Simulation summary

With optB88-vdW//rev-vdW-DF2, we obtain for the splitting of H2* into 2 H* on Al3Sc(111) terminated by both Al and Sc, with I precoverage of 6.0 per nm² (1.16 nm² cell) (remark: not checked against measurements) a reaction energy (each species adsorbed separately) of -0.54 eV.
Calculations on the reaction AlH2(Me-amd)* → AlH(Me-amd)* + H* on Al-terminated NiAl(100) (Me-amd: N,N'-dimethylacetamidinate) with rev-vdW-DF2 (remark: this method puts whole depositions too far uphill) yield a reaction energy (each species adsorbed separately) of 0.12 eV.
With r²SCAN+rVV10//rev-vdW-DF2, we obtain for the decomposition HCOOH* → HCO* + OH* at 1.7 (EtCp) nm⁻² precoverage on Rh(211) (1.78 nm² cell) (remark: not checked against measurements; the slab's lower magnetic state isn't used) a reaction energy (each species adsorbed separately) of -0.67 eV.
With PBE0-D3(BJ) on r²SCAN+rVV10 geometries, we obtain for the reaction Nb-O + HCl → Nb-Cl + H-O of one molecule with one Nb-O bond in Nb2O5 in the amorphous state (at one 1.87 Å bond picked for a low product, with the attacked Nb bonded to 5 O, and the leaving O to 2 Nb at an angle of 111° to the bond) (remark: the same calculation in r2SCAN+rVV10 missed its lab check on reaction energies; a learned potential made the glass; other bonds change too; the search is unsure in glasses with a metal; the molecule splits at another bond first; the attacked bond doesn't fully break) a reaction energy (from the free gas and the empty glass, negative if favourable) of -0.96 eV.
With HSE06-D3(BJ)//r²SCAN+rVV10 with a ωB97M-V cluster correction, we obtain for the etch step (*N)SiF3 + H2O(g) → *NH + SiF3(OH)(g) (H2O breaking the last Si-N back bond; once the site has reacted with 2 HF; the site also has a dative bond to *NH2) on β-Si3N4(10-10) with 4.5 NH2 and 4.5 NH per nm² (1.32 nm² cell) (remark: not checked against measurements; the by-product is still bonded) a reaction energy (from the separated reactants to the adsorbed products, before desorption) of -1.07 eV and a desorption energy of the gaseous product of 1.09 eV.
Calculations on the bond-breaking step that turns adsorbed Hf(NH)F4 into adsorbed Hf(NH)F3 plus fluorine adatom on Hf/N-terminated HfN(100) with optB88-vdW//rev-vdW-DF2 (remark: this method puts whole depositions too far uphill) yield a reaction energy (each species adsorbed separately) of 0.44 eV.
With HSE06-D3(BJ)//r²SCAN+rVV10, we obtain for the etch step (*O)2SiF2 + HCl(g) + NH3(g) → (*O)SiClF2 + *OH + NH3(g) (HCl breaking the Si-O back bond, with NH3 as the proton's relay; once the site has reacted with 1 HF) on α-cristobalite SiO2(101) with 4.9 single silanols per nm² (1.63 nm² cell) (remark: not checked against measurements) a reaction energy (from the separated reactants to the separated products) of 0.21 eV, a reaction energy (from the separated reactants to the separated products, at the best site found) of 0.01 eV and a reaction energy (from the separated reactants to the adsorbed products, before desorption) of -0.52 eV.
Calculations on the reaction Ta-N + H2 → Ta-H + H-N of one molecule with one Ta-N bond in amorphous Ta3N5 (at one 2.15 Å bond picked as typical, with the attacked Ta bonded to 6 N, and the leaving N to 4 Ta at angles of 77°, 103° and 163° to the bond) with rev-vdW-DF2 on r²SCAN+rVV10 geometries (remark: the same calculation in r2SCAN+rVV10 missed its lab check on reaction energies; a learned potential made the glass; the search is unsure in glasses with a metal; the attacked bond doesn't fully break) yield a reaction energy (from the free gas and the empty glass, negative if favourable) of 0.77 eV.
With RPBE//rev-vdW-DF2, we obtain for the reaction Cu(dmap)2* + H* → Cu(dmap)* + Hdmap* on Al-terminated θ-CuAl2(001) (Hdmap: 1-dimethylamino-2-propanol, dmap: 1-dimethylamino-2-propoxide) (remark: this method puts whole depositions too far uphill; a bond is so stretched that an adsorbate may be little more than its pieces) a reaction energy (each species adsorbed separately) of 0.00 eV.
With r²SCAN+rVV10//rev-vdW-DF2, we obtain for the surface reaction BHN(C(CH3)(NCH3))(CH3)(ads) → Me-amd(ads) + BH(ads) on Ru(10-11) (Me-amd: N,N'-dimethylacetamidinate) (remark: not checked against measurements) a reaction energy (each species adsorbed separately) of -0.17 eV.
Calculations on the reaction Ti-O + HCl → Ti-Cl + H-O of one molecule with one Ti-O bond in SrTiO3 in the amorphous state (at one 2.12 Å bond picked as typical, with the attacked Ti bonded to 5 O, and the leaving O to 2 Ti and 2 Sr at angles of 97°, 100° and 134° to the bond) with r²SCAN on r²SCAN+rVV10 geometries (remark: the same calculation in r2SCAN+rVV10 missed its lab check on reaction energies; a learned potential made the glass; other bonds change too; the search is unsure in glasses with a metal; the molecule falls apart with no barrier) yield a reaction energy (from the free gas and the empty glass, negative if favourable) of 0.10 eV.
Calculations on the etch step F(g) → F (on its neighbour Si), with the surface's Si-Si parted (the first reaction of F• near the Si-Si back bond of (*Si)2(*SiH)SiF) on Si(100)-(2×1), with one H on each dimer atom (1.18 nm² cell) with RPBE//r²SCAN+rVV10 (remark: not checked against measurements; its electronic state is in doubt) yield a reaction energy (from the separated reactants to the product) of -3.12 eV.
With optB88-vdW//rev-vdW-DF2, we obtain for the reaction cyclo[C(CCH2)CCHCHCH]* → cyclo[CCCHCHCH]* + CH2C* on Co/Si-terminated CoSi2(110) (remark: not checked against measurements; the surface itself rearranges) a reaction energy (each species adsorbed separately) of 0.24 eV.
Calculations on the bond-breaking step that turns adsorbed SiCl3 into adsorbed SiCl2 plus chlorine adatom on Si/Ti-terminated Ti5Si3(0001) with rev-vdW-DF2 (remark: not checked against measurements; the program warned about an electronic state) yield a reaction energy (each species adsorbed separately) of -1.49 eV.
With rev-vdW-DF2//r²SCAN+rVV10, we obtain for the reaction O-H* + WF6 → O-WF5* + HF (first ligand exchange) on hydroxylated monoclinic HfO2(-111), with 2.3 terminal OH, 2.3 bridging OH and 2.3 H2O per nm² (1.31 nm² cell) (remark: not checked against measurements; other bonds change too) a reaction energy (from the separated reactants to the separated products) of -0.88 eV.
With r²SCAN+rVV10//rev-vdW-DF2, we obtain for cleavage of C2H2* into CHC* and H* on CsCl-structured RuSi(110) with Ru/Si termination and 14.4 preadsorbed Si per nm² (0.97 nm² cell) (remark: not checked against measurements; the surface itself rearranges; an adsorbed state may be short-lived) a reaction energy (each species adsorbed separately) of 0.85 eV.
With optB88-vdW//rev-vdW-DF2, we obtain for the reaction SiH3Cl* → SiH2Cl* + H* on Ni-terminated δ-Ni2Si(100) (axes b < a < c) precovered with 2.9 PF3 per nm² (1.05 nm² cell) (remark: not checked against measurements; an adsorbed state may be short-lived; it may split as it lands; the layer rearranges into a higher form than its reference, and a lower one may exist) a reaction energy (each species adsorbed separately) of -0.24 eV.
Calculations on the reaction Zn-O + HCl → Zn-Cl + H-O of one molecule with one Zn-O bond in amorphous InGaZnO4 (at one 1.97 Å bond picked for a low product, with the attacked Zn bonded to 4 O, and the leaving O to 2 Zn and 2 In at angles of 84°, 113° and 166° to the bond) with rev-vdW-DF2 on r²SCAN+rVV10 geometries (remark: the same calculation in r2SCAN+rVV10 missed its lab check on reaction energies; a learned potential made the glass; other bonds change too; the search is unsure in glasses with a metal; the molecule falls apart with no barrier; the attacked bond doesn't fully break) yield a reaction energy (from the free gas and the empty glass, negative if favourable) of -0.83 eV.
Calculations on the reaction SiH3I* → SiH3* + I* on Si-terminated Mo5Si3(110) with rev-vdW-DF2 (remark: not checked against measurements) yield a reaction energy (each species adsorbed separately) of -1.22 eV.
With RPBE//r²SCAN+rVV10, we obtain for the reaction Si2H6(g) → SiH3* + SiH3* (dissociative adsorption) at two neighbouring top atoms (bare Si and bare Si) on 4H-SiC(0001) with all other sites capped by H (0.98 nm² cell) (remark: not checked against measurements; its electronic state is in doubt) a reaction energy (from the separated reactants to the product) of -1.76 eV.
Calculations on the reaction SiHCl3* → SiHCl2* + Cl* on Ni/Si-terminated NiSi(111) precovered with 8.6 CO per nm² (1.16 nm² cell) with RPBE//rev-vdW-DF2 (remark: not checked against measurements; the surface itself rearranges; the layer rearranges into a higher form than its reference, and a lower one may exist) yield a reaction energy (each species adsorbed separately) of 0.81 eV.
Calculations on the reaction Al(C2H5)2(EtCp)* → Al(C2H5)(EtCp)* + C2H5* on Al/Ru-terminated RuAl(110) with RPBE//rev-vdW-DF2 (remark: this method puts whole depositions too far uphill; an adsorbate's ring lies on the surface, and has nearly left its metal) yield a reaction energy (each species adsorbed separately) of -0.42 eV.
With RPBE//rev-vdW-DF2, we obtain for the dissociation of adsorbed SiFN(CH3)2 into adsorbed SiN(CH3)2 and F on Mo/Si-terminated tetragonal MoSi2(110) (remark: not checked against measurements) a reaction energy (each species adsorbed separately) of 0.62 eV.
Calculations on the OCCH2CO* fragmentation step giving CH2CO* + CO* on an Ir(100) slab with RPBE//rev-vdW-DF2 (remark: not checked against measurements) yield a reaction energy (each species adsorbed separately) of -1.21 eV.